* YCo₃NiSn (#10): DFT-PBEsol energy of mixing from YNi4Sn and YCo4Sn in the Cmmm structure 24.19 meV/atom, Poisson's ratio (Hill average) 0.289, longitudinal speed of sound in a polycrystal 5.234 km/s, transverse speed of sound in a polycrystal 2.853 km/s, elastic Debye temperature 386.7 K